Task: estimate the HISS result for the F_C–V_C complex in 4H-SiC [P6_3mc] (both on k sites of C, spin moment 1 μB in charge state +2 and 0 μB in charge state +1, metastable in charge state +1) (remark: such values missed their lab check).
Answer: E(q = +2, Req of q = +1) − E(q = +2, Req of q = +2) 0.55 eV, mean number of phonons emitted (Huang–Rhys factor) on relaxing in charge state +2 from the charge +1 geometry 11, energy of the effective phonon mode at charge +2, 1D configuration coordinate for the +2/+1 transition 46 meV, E(q = +1, Req of q = +2) − E(q = +1, Req of q = +1) 0.60 eV, mean number of phonons emitted (Huang–Rhys factor) on relaxing in charge state +1 from the charge +2 geometry 10 and energy of the effective phonon mode at charge +1, 1D configuration coordinate for the +2/+1 transition 52 meV

Task: estimate the ωB97M-V//r2SCAN+rVV10 result for the reaction O-SiMe3* + [AlMe2(OiPr)]2 → O-Al2Me3(OiPr)2* + SiMe4 (inhibitor's displacement; following O-H* + SiMe3(NMe2) → O-SiMe3* + HNMe2; the grafted Si is bonded to one O of the surface) on hydroxylated α-Al2O3(0001) with 15.3 bridging OH/nm² (surface cell area 1.37 nm²) (remark: not checked against measurements).
Answer: reactant adsorption energy (negative if bound) -1.11 eV, energy change on going from the separated reactants to the separated products -0.95 eV, reaction energy for the lowest-energy site found, between separated reactants and separated products -1.44 eV, energy change from separated reactants to products still adsorbed on the surface -1.52 eV and desorption energy of the volatile product 0.57 eV

Task: estimate the DD-r2SCAN result for Hf on Si's site next to Mg on Si's site in beta-Si3N4 [P63/m] (in its lowest form at each charge) (remark: not checked against measurements).
Answer: lowest eigenvalue of the elastic dipole tensor in charge state 0 (positive for lattice expansion) 17.7 eV, middle principal value of the elastic dipole tensor Pij at q = 0 (positive = expands the crystal) 25.9 eV and highest principal component of the elastic dipole tensor, P_max (charge state 0, positive for expansion of the host) 45.5 eV

Task: estimate the HSE06 hybrid DFT result for N on B's site next to a vacancy of B in h-BN [P63/mmc] (at the measured lattice, charge +1, spin 1, about C2v symmetry, nucleus: B with 3 N at 1.43 to 1.47 Å, 2.51 Å from the atom with the most spin, mean of 2 alike) (remark: in a test radical the isotropic part was over 25% off the all-electron value).
Answer: isotropic hyperfine parameter a for ¹¹B -1.31 MHz and dipolar hyperfine coupling T of ¹¹B (A∥ = a_iso + 2T) -0.53 MHz

Task: estimate the HISS result for an O vacancy near the interface of nitrided SiO2 on 4H-SiC(11-20) (5.3 Å into the amorphous SiO2 from interface 1, at a site bonded to 2 Si, Fermi level at the VBM of 4H-SiC, against O2 molecules) (remark: one site in one model; not checked against measurements).
Answer: E^f (q = +2) 6.31 eV, E^f (q = +1) 6.63 eV and E^f (q = 0) 6.07 eV

Q: What does ωB97M-V/SMD//B3LYP-D4 with no outer waters give for the aqueous conversion of [Ce(C9H6NO)(H2O)6]²⁺ (square antiprismatic, doublet, ligand bound by 1 phenolic O and 1 ring N) to [Ce(C9H6NO)(H2O)8]²⁺ (tricapped trigonal prismatic, doublet, ligand bound by 1 phenolic O) (balanced by liquid water; ligand, in any protonation state: 8-hydroxyquinolinate) (remark: not checked against measurements)?
A: The ΔG°(25 °C) is 22.6 kJ/mol.

Task: estimate the r2SCAN+rVV10 result for monolayer NbOF2 (NbOI2 type) (with the ferroelectric distortion removed, ferroelectric-phase lattice kept) (remark: not checked against measurements).
Answer: total energy with respect to the polar structure 9.97 meV per 8-atom cell

Task: estimate the DD-PBE0 result for interstitial H in non-crystalline In-W oxide of metal ratio In:W = 14:1 (156-atom supercell, sample 2) (remark: a learned potential made the glass; the activation energy is too high, to judge by measurements on In-Ga-Zn oxides).
Answer: Em (long-range, from the deepest site), q = +1 1.06 eV